| Compound | Space group | Theory | Highest phonon at Γ with LO-TO splitting [cm⁻¹] | LO phonon at Γ [cm⁻¹] | experiment |
|---|---|---|---|---|---|
| AlSb | F-43m, No. 216 | BLYP | 308 | 308 | zone-centre LO phonon = 340 cm⁻¹ (zincblende) |